DFT results

Crystal & System & Method & Remark & Formation energy [eV] \\
\hline
In$_2$Bi$_2$As$_3$Br$_3$ & neutral arsenic antisite on the indium site (next to 1 As and 5 Br) in a sheet, pure-element reservoirs, 20-atom supercell & DFT (LDA) & doubtful: it includes the strain energy of another functional's geometry & 1.31 \\